First-principles data

RbKS3 (space group Cmc2_1) by r²SCAN → orientationally averaged effective hole mass (harmonic average) 3.050 mₑ
ZnSnO2 (space group P4mm) by LDA → orientationally averaged effective hole mass (harmonic average) 1.000 mₑ
Mg2CdZnSe4 (space group P4mm) by RPBE → orientationally averaged effective hole mass (harmonic average) 0.496 mₑ
ordered Cd0.75Hg0.25S (space group P3m1), +1% uniaxial strain parallel to [11-20] by GGA-PBEsol → orientationally averaged effective hole mass (harmonic average) 0.212 mₑ, strain energy 0.329 meV per atom, uniaxial stress (tension positive) 0.483 GPa
ordered Hf0.25Ti0.75O2 (space group Cm) by WC → orientationally averaged effective hole mass (harmonic average) 3.089 mₑ
Ge2HfSiN4O2 (space group P1), +2% uniaxial strain parallel to [010] by GGA-PBEsol → orientationally averaged effective hole mass (harmonic average) 2.935 mₑ
Pb2SbNbO6 (space group Amm2), (001) biaxial strain, ε∥ = +2.4%, ε⊥ = 0 by r²SCAN → orientationally averaged effective hole mass (harmonic average) 0.451 mₑ
CdMgZn2Se2Te2 (space group Cmm2) by GGA-PBE → orientationally averaged effective hole mass (harmonic average) 0.233 mₑ
GeSi2O6 (space group C2/c), keeping the SnSi2O6 lattice by GGA-PBE (remark: doubtful) → orientationally averaged effective hole mass (harmonic average) 3.445 mₑ
GeTiO4 (space group Pmn2_1) by GGA-PBEsol → orientationally averaged effective hole mass (harmonic average) 1.657 mₑ
PbCdSe2 (space group P3m1) by LDA (remark: doubtful) → orientationally averaged effective hole mass (harmonic average) 0.489 mₑ
SnGeSi4O12 (space group C2), (001) biaxial strain, ε = -2.4% by RPBE (remark: doubtful) → orientationally averaged effective hole mass (harmonic average) 4.103 mₑ